First-principles data

cubic perovskite caesium cadmium fluoride in Pm-3m was studied in PBEsol, where its softest optical mode frequency at q = 0 (negative if unstable) equals 77.25 cm-1, its direction-averaged lattice contribution to the thermal conductivity at 300 K equals 1.478 W m-1 K-1 and its isotopically pure lattice thermal conductivity κ_pure at 300 K, averaged over x, y and z equals 1.481 W m-1 K-1.

Li4HCl3 in Pm-3m was studied in PET-OMAD-S (machine-learned potential) (remark: doubtful: the cell and its end members may not have kept one structure), where its excess enthalpy over a mechanical mixture of Fm-3m LiCl and Fm-3m LiH equals 75.83 meV/atom.